Calculated properties

MnFePtNi [Pmmm] (+2.4% biaxial strain in the (010) plane) was studied in PBE, where its longest center-to-vertex distance in the Pt coordination polyhedron equals 2.702 Å and its strain along the (010) plane normal equals -3.383 %.

Within PBEsol, NiPtCd2Al8 [P2/m] (+1.5% biaxial strain in the (001) plane) is found to have a longest center-to-vertex distance in the Pt coordination polyhedron of 2.613 Å and a strain along the (001) plane normal of -1.428 %.

Within PBEsol, VPtTe₄ [P2/m] (at 2 GPa) is found to have a longest center-to-vertex distance in the Pt coordination polyhedron of 2.718 Å and a ΔV/V of -3.512 %.

Within PBEsol, PtCuAl2 [P2/m] (-1.5% biaxial strain in the (001) plane) is found to have a longest center-to-vertex distance in the Pt coordination polyhedron of 2.800 Å and a strain along the (001) plane normal of 1.454 %.